First-principles data

non-crystalline InGaZnO4, O atom (neighbours Ga at 1.98 Å (which has 5 O), Zn at 2.01 Å (4 O), In at 2.11 Å (5 O), In at 2.53 Å (6 O); 2.36 Å from the defect) at interstitial H (charge 0; as H on metal; nearest metals Zn at 1.7 Å, Ga at 2.4 Å, In at 2.7 Å, Zn at 2.8 Å and Ga at 2.9 Å); r²SCAN (remark: a learned potential made the glass; the structure isn't a minimum in HSE06; this form is never the stable one in HSE06); s-orbital spin population in the atom's PAW sphere: 0.008 electrons; p spin population ρp inside the atom's PAW sphere: 0.146 electrons